Calculated properties

When RbZnBi [P-6m2] is calculated with PBEsol, the bulk modulus is 23 GPa.

When Cs<sub>2</sub>PtF<sub>4</sub>Cl<sub>2</sub> [I4/mmm] (+2% uniaxial strain along [001], other dimensions held) is calculated with r2SCAN, the E(ε) − E(0) is 0.510 meV per atom and the uniaxial stress σ (positive in tension) is 0.346 GPa.

When RbAg<sub>2</sub>CuS<sub>2</sub> [I4/mmm] is calculated with HSE06, the formation energy is -0.46 eV/atom.

We ran vdW-DF3-opt2 on Pb<sub>2</sub>SnSTe<sub>2</sub> [P3m1] (+0.8% biaxial strain in the (0001) plane) and found that its mean atomic volume is 31.0 Å³ per atom.

We ran PBEsol on GaAl<sub>2</sub>P<sub>2</sub>Sb [I-4m2] (at 2 GPa) and found that its mean atomic volume is 22.4 Å³ per atom.

When CoAl<sub>2</sub> [Fm-3m] is calculated with PBEsol (remark: without LO-TO splitting), the maximum zone-center phonon frequency (no LO-TO splitting) is 332 cm⁻¹.

When zinc-blende CdTe [F-43m] (+2% biaxial strain in the (111) plane) is calculated with vdW-DF2, the E(ε) − E(0) is 4.389 meV per atom and the direction-averaged in-plane stress σ<sub>ip</sub> (positive for tension) is 0.980 GPa.

When Ni<sub>4</sub>Cu<sub>3</sub> [R3] (on the lattice of Pt4Cu3) is calculated with r2SCAN, the magnetic moment per atom is 0.37 Bohr magnetons per atom.

When Ge<sub>2</sub>BiInTe<sub>5</sub> [Cm] is calculated with PET-OMat-S (machine-learned potential), the formation energy is -0.13 eV/atom.

When Mg<sub>2</sub>Hg<sub>2</sub>ZnS<sub>5</sub> [Cm] is calculated with HSE06, the mean atomic volume is 23.3 Å³ per atom.

We ran RPA@r2SCAN on TiPtAl [P6<sub>3</sub>/mmc] and found that its formation energy is -0.94 eV/atom.

When Ta2NbWRu2 [Cmmm] is calculated with HSE06, the calculated bandgap energy is 0.00 eV.